cleavage of free V(O)H⁺ into VH and O with the charge retained on the O fragment
functional: ωB97M-V//ωB97X-D3(BJ)
remark: not checked against measurements
dissociation energy at 0 K: 11.71 eV

cleavage of free As(O)H$_{2}$⁺ into AsH$_{2}$ and O with the charge retained on the O fragment
functional: ωB97M-V//ωB97X-D3(BJ)
remark: not checked against measurements
dissociation energy at 0 K: 7.91 eV

gas-phase dissociation NbF4(NHMe)⁻ → NbF4 + NHMe⁻
functional: ωB97M-V//ωB97X-D3(BJ)
remark: not checked against measurements
dissociation energy at 0 K: 4.53 eV

the gas-phase dissociation WF(OH)⁺ → W(OH)⁺ + F
functional: ωB97M-V//ωB97X-D3(BJ)
remark: not checked against measurements
dissociation energy at 0 K: 6.03 eV

Br atom loss from the rearranged gas-phase SeBr$_{4}$⁺ ion to give SeBr$_{3}$⁺
functional: ωB97M-V//ωB97X-D3(BJ)
remark: not checked against measurements
dissociation energy at 0 K: 0.51 eV

the gas-phase dissociation Cu(OAc)⁺ → Cu + OAc⁺ (rearranged)
functional: ωB97M-V//ωB97X-D3(BJ)
remark: not checked against measurements; the double hybrid and the other functionals disagree
dissociation energy at 0 K: 2.67 eV

gas-phase dissociation Mo(NtBu)(OH)2⁺ → Mo(NtBu)(OH)⁺ + OH
functional: ωB97M-V//ωB97X-D3(BJ)
remark: not checked against measurements
dissociation energy at 0 K: 4.45 eV

dissociation of YCl$_{3}$(NH$_{3}$)⁻ into YCl$_{2}$(NH$_{3}$)⁻ and Cl in the gas phase
functional: ωB97M-V//ωB97X-D3(BJ)
remark: not checked against measurements
dissociation energy at 0 K: 5.31 eV

the gas-phase dissociation SbOF3⁺ → SbF3 + O⁺
functional: ωB97M-V//ωB97X-D3(BJ)
remark: not checked against measurements
dissociation energy at 0 K: 4.03 eV

the gas-phase dissociation Si(vinyl)F2⁻ → SiF2 + C2H3⁻
functional: ωB97M-V//ωB97X-D3(BJ)
remark: not checked against measurements
dissociation energy at 0 K: 3.11 eV

dissociation of gas-phase SiOClBr⁺ into SiClBr⁺ and O
functional: ωB97M-V//ωB97X-D3(BJ)
remark: not checked against measurements
dissociation energy at 0 K: 4.33 eV

cleavage of free MoF$_{4}$Cl$_{2}$⁺ into MoF$_{3}$Cl$_{2}$ and F with the charge retained on the F fragment
functional: ωB97M-V//ωB97X-D3(BJ)
remark: not checked against measurements
dissociation energy at 0 K: 9.48 eV

gas-phase fragmentation of the SnFCl$_{3}$⁻ anion to F⁻ and neutral SnCl$_{3}$
functional: ωB97M-V//ωB97X-D3(BJ)
remark: not checked against measurements
dissociation energy at 0 K: 3.75 eV

SnCl(NH$_{2}$)$_{2}$⁺ formation via neutral loss of NH$_{2}$ from SnCl(NH$_{2}$)$_{3}$⁺ in the gas phase
functional: ωB97M-V//ωB97X-D3(BJ)
remark: not checked against measurements
dissociation energy at 0 K: 1.50 eV

gas-phase dissociation PdCp(allyl)⁻ (rearranged) → PdCp⁻ (rearranged) + allyl
functional: ωB97M-V//ωB97X-D3(BJ)
remark: not checked against measurements
dissociation energy at 0 K: 2.07 eV

the gas-phase dissociation n-C3F7OCF=CF2⁺ → n-C3F7⁺ + CF2CFO, parent molecule: perfluoro(propyl vinyl ether)
functional: ωB97M-V//ωB97X-D3(BJ)
remark: not checked against measurements
dissociation energy at 0 K: 1.83 eV